DFT results

According to HSE, Li2GeSSe2 (space group Imm2) has a computed Eg (direct) of 1.285 eV.
According to HSE, Sc4Ba3O9 (space group R-3m) (using the Ba3Lu4O9 cell parameters) has a computed Eg (direct) of 4.775 eV.
At the vdW-DF level, calcium metaniobate (space group C2/m) (-0.5% isotropic strain within the (001) plane) shows a computed Eg (direct) of 3.585 eV.
At the RS-DDH+SOC level, Sn3SeS5 (space group P3m1) (-0.75% biaxial strain in the (0001) plane) shows a computed Eg (direct) of 2.076 eV.